Calculations on MgHg2CdSe4 (I-42m) (at 300 K) with r2SCAN+rVV10 yield a wavenumber below which modes carry 50% of the heat in a polycrystal with 100 nm grains of 48 cm-1 and a wavenumber below which modes carry 90% of the heat in a polycrystal with 100 nm grains of 81 cm-1.

Calculations on CoTe2 (P-3m1) with PBEsol + spin-orbit coupling yield a λep of 0.47, a Σλ_ν/λ for the three lowest phonon branches (ν = 1–3) of 57 %, a superconducting transition temperature of 0.60 K, a superconducting Tc from anisotropic theory of 0.71 K, a critical temperature Tc estimated with McMillan's equation of 0.72 K and a Tc (Allen-Dynes) of 0.74 K.

With r2SCAN + spin-orbit coupling, we obtain for electron transport in MgO6Pb2W (Fm-3m) a (S²σ/τ)_max at T = 300 K subject to abs(S) ≥ 100 μV/K of 16 ×10¹⁰ W/(m K² s).

Calculations on AsAuSe (Pca21) with r2SCAN+rVV10 yield a root-mean-square displacement of Au along one axis at 298 K of 0.113 Å, a root-mean-square displacement of As along one axis at 298 K of 0.109 Å and a root-mean-square displacement of Se along one axis at 298 K of 0.111 Å.

Calculations on stannite Cu2HgSiTe4 (I-42m) with r2SCAN+rVV10 (remark: without LO-TO splitting) yield a highest optical phonon frequency at Γ of 357 cm-1.

Calculations on As4Ga4HgS (R3m) (at 300 K) with DFT (r2SCAN) yield a 50% thermal conductivity accumulation frequency of 78 cm-1 and a 90% thermal conductivity accumulation frequency of 137 cm-1.

Calculations on BeSb2Si (I-42d) with DFT (r2SCAN) (remark: signs depend on the cell's orientation) yield a second-harmonic generation coefficient d14 of 50.0 pm/V.

Calculations on SnI2O6F2 (P21) with r2SCAN+rVV10 yield a spontaneous polarization of 2.8 μC/cm2, an upper limit of the energy barrier to polarisation reversal of 4.6 meV/atom, an upper bound on the polar well depth of 4.6 meV/atom, an upper limit of the intrinsic coercive field of 27.9 MV/cm and an E_nonpolar − E_polar of 4.6 meV/atom.

With DFT (r2SCAN), we obtain for Sm3(BO3)S3 (P-1) a root mean square displacement (RMSD) of Sm along the crystallographic a axis at 298 K of 0.074 Å, an rms vibrational amplitude of Sm in the b direction at 298 K of 0.077 Å, an rms vibrational amplitude of samarium in the c direction at 298 K of 0.078 Å, a root mean square displacement (RMSD) of B along the crystallographic a axis at 298 K of 0.080 Å, an rms vibrational amplitude of B in the b direction at 298 K of 0.077 Å and an rms vibrational amplitude of boron in the c direction at 298 K of 0.080 Å.

With DFT (r2SCAN), we obtain for O3Te (P6322) (remark: without LO-TO splitting) a highest optical phonon frequency at Γ of 802 cm-1.

With DFT (r2SCAN), we obtain for Ni3P (I-4) a % change in a per 1% change in cell volume of 0.33 and a percent c-axis strain at 1% volumetric strain of 0.33.

With DFT (r2SCAN), we obtain for InPdY (P-62m) a ħω_p,a of 2.9 eV and a c-axis plasma frequency of 5.1 eV.